r²SCAN gives Al4Nb2Sc(110) surface in I4/mmm a surface energy per unit area of 1.89 J/m^2. r2SCAN+rVV10 predicts that In2Bi2Se5(0001) surface in P-3m1 has a surface energy per unit area of 0.14 J/m^2. r²SCAN predicts that ordered Hf0.5Zr0.5Ru(100) surface in Fm-3m has a surface energy per unit area of 2.55 J/m^2. r²SCAN gives Y2BaF8(001) surface in C2/m a surface energy per unit area of 0.62 J/m^2. r²SCAN gives Sc3PN(023) surface in Cmcm a surface energy per unit area of 1.50 J/m^2. r²SCAN gives Al4MgLa(0001) surface in P6/mmm a surface energy per unit area of 1.04 J/m^2. r²SCAN predicts that In3La(110) surface in Pm-3m has a surface energy per unit area of 0.86 J/m^2. r²SCAN predicts that the (131) surface of Zr3IrN in Cmcm has a surface energy per unit area of 1.97 J/m^2.